Simulation summary

| formula | space group | theory | result |
|---|---|---|---|
| Li2RaPbSe4 | No. 121 | DFT (PBEsol) | conduction-band effective mass 0.37 m0 |
| Cd8SeTe7 | No. 25 | DFT-LDA | directional harmonic mean hole mass ⟨1/mh*⟩⁻¹ 0.096 m0 |